Simulation summary

crystal  case  functional  remark  result
the Σ43 (761)[-111] symmetric tilt grain boundary in bcc Mo  -  r²SCAN  not checked against measurements  work of separation 4.66 J/m2
the bcc W(110) / 7 H atoms per nm² / bcc W(110) junction  listed from the bottom up, close-packed rows parallel  RPBE  the same calculation in r2SCAN missed its lab check; an idealized interface  work of separation at the weakest cut 5.01 J/m2
Σ = 11 (332) symmetrical tilt boundary about [1$\bar{1}$0] in f.c.c. copper  -  PBEsol  not checked against measurements  work of separation 2.79 J/m2